First-principles data

| Formula | Space group | Case | Functional | Remark | Result |
|---|---|---|---|---|---|
| zero-bias junction of FE Hf0.5Zr0.5O2(001) (Pca2_1) with Ti-terminated TiN(111) on both sides | - | 8 cation planes thick, ordered alloy, rock-salt TiN strained to fit the film, abrupt single-domain model, polarization counted from cubic fluorite, with 1/2 O removed and 1/2 N added for each outermost cation at its top interface, at the top electrode | PBEsol on r2SCAN+rVV10 geometries | the same calculation in r2SCAN+rVV10 missed its lab check; includes any change in the interface's bonding | electron barrier change ΔΦn upon polarization switching (away from the electrode minus toward it) 0.54 eV |
| bixbyite In2O3 | #206 | Rh_In, on the In site with 6 O neighbours at a mean 2.18 Å, net spin 2 μB at charge +2 and 1 μB at charge +1 | r2SCAN meta-GGA | the carrier changes its orbital on the way; the host also self-traps holes; such barriers missed their lab check, and real ones can be far lower | height of the crossing point above the initial-state minimum in the configuration coordinate diagram, hole capture at q = +1 0.07 eV; Marcus hole-capture barrier, q = +1 0.07 eV |